Simulation summary

compound & symmetry & case & method & volume [Å3/atom] \\
\hline
ScBrI2 & C2/m & - & r²SCAN+D3(BJ) & 35.2 \\
ordered Ge0.25Si0.75 & I-42d & +3% uniaxial strain along [100] & Tersoff (force field) & 20.9 \\